DFT-PBE run on MnVP2 (Pmn21, orthorhombic), (0 1 0) surface, thickness t = 5.3 Å (remark: doubtful) finished: D(E) averaged from about 0.2 eV below to about 0.2 eV above E_F = 0.953 states/eV per atom